* monoclinic Ga2 Zn1 Zr2 (C2/m): r²SCAN mean atomic volume 18.0 Å³ per atom
* monoclinic Ag1 In5 S8 (C2): r²SCAN+rVV10 electron effective mass for density of states calculations 0.21 m_0, effective density of states at the conduction band edge at room temperature 2.3e+18 per cm³, E_CB2 − E_CB1 1.19 eV, valence-band hole effective mass 1.1 m_0, density-of-states mass m_d* for holes 1.3 m_0, effective density of states for holes at room temperature 3.5e+19 per cm³